Simulation summary

When the reaction HfCl4 → HfCl3* + Cl* at a full inhibitor layer of ethanol (bound by EtOH → C2H5O* + ½ H2; 4.7 per nm²) on bare Cu(111) (1.48 nm² cell) is calculated with optB88-vdW//r2SCAN+rVV10 (remark: not checked against measurements; includes a rearrangement of the surface; the inhibitors move aside, over an unknown barrier; the top may be a constrained point on the way into the layer), the ETS relative to the separated reactants is -0.01 eV and the transition-state destabilization by the inhibitor (positive if raised), inhibited minus uninhibited surface at their respective best sites is 0.69 eV.
When the reaction [C2H5O]* + MoCl5 → Cl* + [C2H5O]MoCl4 at a full inhibitor layer of ethanol (bound by EtOH + OH* → C2H5O* + H2O; 5.9 per nm²) on non-crystalline HfO2 with 6.7 surface OH groups per square nanometer (1.19 nm² cell) is calculated with rev-vdW-DF2//r2SCAN+rVV10 (remark: not checked against measurements; an unconfirmed saddle; one patch of a glass that a learned potential made), the ETS relative to the separated reactants is 0.56 eV and the activation energy Ea referenced to the adsorbed state is 1.19 eV.
We ran r2SCAN+rVV10 on the reaction MoO2Cl2 → MoO2Cl* + Cl* at a full inhibitor layer of 1,2,4-triazole (bound by triazole → C2H2N3* + ½ H2; 5.6 per nm²) on bare (100) face of TiN (1.78 nm² cell) (remark: not checked against measurements) and found that its ETS relative to the separated reactants is 0.90 eV, its activation energy Ea referenced to the adsorbed state is 1.88 eV, its transition-state destabilization by the inhibitor (positive if raised), inhibited minus uninhibited surface at their respective best sites is 4.85 eV and its final-state energy with products adsorbed, relative to reactants at infinite separation is -0.44 eV.
We ran r2SCAN on r2SCAN+rVV10 geometries on the reaction Si-CH3 + H2O → Si-OH + CH4 of one molecule with one Si-CH3 bond in a-SiC:H (42 at.% H, Si40C44H60) (lowest found in a search over such bonds) (remark: barely checked against measurements; the glass is a bond-switching model; probably about 0.2 eV too low, to judge by coupled cluster on molecules) and found that its ETS (vs. free gas + empty glass) is 1.77 eV.
We ran ωB97M-V//r2SCAN+rVV10 on the reaction [C5H7O2]* + HfCp(OMe)3 → OMe* + [C5H7O2]Hf(C5H5)(OMe)2 (HfCp(OMe)3 = (cyclopentadienyl)trimethoxohafnium) at a full inhibitor layer of acetylacetone (enol) (bound by Hacac + NH2* → C5H7O2* + NH3; 3.4 per nm²) on amorphous Si3N4 with 4.3 NH2 and 4.3 NH per nm² (1.16 nm² cell) (remark: not checked against measurements; from a constrained structure, not a true saddle; its edge-sharing tetrahedra may be unusually reactive; one patch of a glass that a learned potential made; the slab has a lower form) and found that its ETS relative to the separated reactants is 3.34 eV and its activation energy Ea referenced to the adsorbed state is 4.27 eV.
We ran rev-vdW-DF2//r2SCAN+rVV10 on the reaction O-H* + HfCl4 → O-HfCl3* + HCl at a full inhibitor layer of CF3COOH (bound by CF3COOH + OH* → C2O2F3* + H2O; 3.4 per nm²) on non-crystalline SiO2 with 4.1 surface OH groups per square nanometer (1.45 nm² cell) (remark: not checked against measurements; one patch of a glass that a learned potential made; the slab has a lower form) and found that its ETS relative to the separated reactants is 0.82 eV, its activation energy Ea referenced to the adsorbed state is 1.34 eV, its transition-state destabilization by the inhibitor (positive if raised), inhibited minus uninhibited surface at their respective best sites is 1.28 eV, its final-state energy with products adsorbed, relative to reactants at infinite separation is 0.80 eV and its E(separated products) − E(separated reactants) is 0.69 eV.
When the reaction NiCp2 → C10H9Ni* + H* (by C-H scission; NiCp2 = bis(cyclopentadienyl)nickel) on bare Ru(0001) surface (1.01 nm² cell) is calculated with r2SCAN+rVV10 (remark: this method missed its lab check on barriers; crowded by its periodic images), the ETS relative to the separated reactants is -3.74 eV.
We ran r2SCAN+rVV10 on the reaction [C5H7O2]* + Ru(EtCp)2 → EtCp* + [C5H7O2]Ru(EtCp)* (Ru(EtCp)2 = bis(ethylcyclopentadienyl)ruthenium) at a full inhibitor layer of acetylacetone (enol) (bound by Hacac → C5H7O2* + ½ H2; 2.7 per nm²) on bare W(110) surface (1.48 nm² cell) (remark: not checked against measurements; from a constrained structure, not a true saddle) and found that its ETS relative to the separated reactants is 4.76 eV and its activation energy Ea referenced to the adsorbed state is 5.55 eV.
When the reaction O-H* + MoCp2H2 → O-MoH2(C5H5)* + CpH (MoCp2H2 = bis(cyclopentadienyl)dihydridomolybdenum) on hydroxylated monoclinic ZrO2(-111) with 4.5 bridging OH nm⁻² (1.33 nm² cell) is calculated with HSE06-D3(BJ)//r2SCAN+rVV10 (remark: r2SCAN+rVV10 missed its lab check on barriers), the ETS relative to the separated reactants is 0.36 eV.
When the reaction MoO2Cl2 → MoOCl2* + O* at a full inhibitor layer of 1-hexyne (bound by BuCCH → C6H9* + ½ H2; 5.9 per nm²), less one molecule per cell, on bare Mo(110) surface (1.54 nm² cell) is calculated with rev-vdW-DF2//r2SCAN+rVV10 (remark: not checked against measurements; from a constrained structure, not a true saddle; other bonds change too; the top may be a constrained point on the way into the layer), the ETS relative to the separated reactants is -0.20 eV and the transition-state destabilization by the inhibitor (positive if raised), inhibited minus uninhibited surface at their respective best sites is 4.44 eV.
We ran rev-vdW-DF2//r2SCAN+rVV10 on the reaction [C2H5O]* + Ru(tmm)(CO)3 → [C2H5O]Ru(tmm)(CO)2* + CO (Ru(tmm)(CO)3 = tricarbonyl(trimethylenemethane)ruthenium) at a full inhibitor layer of ethanol (bound by EtOH → C2H5O* + ½ H2; 4.2 per nm²) on bare Pt(111) surface (1.67 nm² cell) (remark: not checked against measurements; an unconfirmed saddle; the reference layer relaxed to a lower form) and found that its ETS relative to the separated reactants is 1.29 eV and its activation energy Ea referenced to the adsorbed state is 1.67 eV.
We ran r2SCAN on r2SCAN+rVV10 geometries on the reaction Si-Si + HF → Si-F + H-Si of one molecule with one Si-Si bond in hydrogenated silicon-rich silicon nitride (SRN, a-SiN:H, H atomic fraction 13%) represented by Si52N56H16 (at one 2.6 Å bond picked for a low transition state, with the attacked Si bonded to 2 N and 2 Si, and the leaving Si to 1 N and 3 Si at angles of 109°, 112° and 126° to the bond) (remark: barely checked against measurements; the glass is a bond-switching model; probably about 0.2 eV too low, to judge by coupled cluster on molecules) and found that its ETS (vs. free gas + empty glass) is 0.36 eV and its energy barrier relative to the most stable pre-reaction complex at the bond is 0.94 eV.